crystal & space group & method & harmonic mean of the directional hole effective masses [m0] & Hill-averaged shear modulus GH [GPa] & VRH-averaged elastic modulus E [GPa] & elastic stiffness constant C11 [GPa] & elastic stiffness constant C12 [GPa] \\
\hline
CaPtH2 & R-3m & DFT (PBEsol) & 0.250 & 17.25 & 46.80 & 77.29 & 38.32 \\